Calculated properties

Formula & Space group & Method & Remark & Result \\
\hline
Ge$_3$Si & No. 12 & PBEsol & doubtful: the gap is so narrow that the bands may be inverted & m$_h$* (harmonic average over directions) 0.089 m0 \\
LiPdIn$_2$ & No. 225 & PBEsol & - & electronic DOS in a window of about ±0.2 eV centered on the Fermi energy 0.259 states/eV per atom; mean carrier speed at the Fermi energy 10.52 10⁵ m/s; unscreened plasma energy averaged over polarisation directions 6.861 eV; bulk resistivity × MFP, directional mean 12.10 10⁻¹⁶ Ω m² \\